Computed values

According to HSE06 (relaxed in HSE06) + transition-state theory with r²SCAN prefactors, hydrogen interstitial in low-density a-InGaZnO₄ with a density of 5.24 g cm⁻³ (realization no. 2 of the 168-atom cell) (remark: a learned potential made the glass; the activation energy is too high, to judge by measurements) has a log10 diffusion coefficient (cm²/s) of the defect with charge +1 at T = 100 °C of -16.0, a log10 diffusion coefficient (cm²/s) of the defect with charge +1 at T = 200 °C of -13.2, a log10 diffusion coefficient (cm²/s) of the defect with charge +1 at T = 300 °C of -11.3 and a log10 diffusion coefficient (cm²/s) of the defect with charge +1 at T = 400 °C of -10.0.